Simulation summary

We ran optB88-vdW on the (10-11) face of Ir2PdY4 (No. 166) (8.2 Å thick film) and found that its N(E) within ~0.2 eV of EF is 0.835 states/eV per atom.